Ir (Fm-3m), cleavage along a (111) plane doped with Rh at Ir sites, 1 Rh per 4 primitive in-plane unit cells (planar density 3.91 × 10¹⁴ cm⁻²), electrically neutral cell, fracture plane between layers initially 2.22 Å apart / r²SCAN / rigid separation energy (at a rigid opening of 0.25 Å) 0.571 J/m² / rigid separation energy (at a rigid opening of 0.45 Å) 1.376 J/m² / rigid separation energy (at a rigid opening of 0.65 Å) 2.183 J/m² / rigid separation energy (at a rigid opening of 0.9 Å) 3.039 J/m² / rigid separation energy (at a rigid opening of 1.4 Å) 4.145 J/m² / rigid separation energy (at a rigid opening of 2.2 Å) 4.842 J/m²
Rh (Fm-3m), cleavage along a (111) plane doped with Sc at Rh sites, 1 Sc per 4 primitive in-plane unit cells (planar density 4.0 × 10¹⁴ cm⁻²), electrically neutral cell, fracture plane between layers initially 2.19 Å apart / r²SCAN (remark: r2SCAN probably overstates the clean faces' magnetism) / rigid separation energy (at a rigid opening of 0.25 Å) 0.396 J/m² / rigid separation energy (at a rigid opening of 0.45 Å) 1.000 J/m² / rigid separation energy (at a rigid opening of 0.5 Å) 1.161 J/m² / rigid separation energy (at a rigid opening of 0.65 Å) 1.638 J/m² / rigid separation energy (at a rigid opening of 0.9 Å) 2.357 J/m² / rigid separation energy (at a rigid opening of 1.4 Å) 3.389 J/m²
MoSi2 (I4/mmm), cleavage along a (001) plane doped with Mn at Mo sites, C11b structure with 2.44 Mn atoms per nm² (equivalently 1 per 4 2D primitive cells), neutral cell, separation between planes 1.33 Å apart, both cleavage faces terminated by Si / r²SCAN / rigid separation energy (at a rigid opening of 2.2 Å) 4.467 J/m² / rigid separation energy (rigidly separated, far apart) 4.824 J/m²